Calculated properties

Q: What does HSE06 hybrid DFT give for O vacancy with added N near the amorphous SiO2/amorphous InGaZnO4 interface (1.3 Å into the a-InGaZnO4 from interface 1) (remark: one site in one model; a metastable level; the glass itself may hold the carrier; includes a wider rearrangement of the stack; this method missed its lab check)?
A: The transition level above valence band of amorphous InGaZnO4 (+2/+1) is 1.95 eV.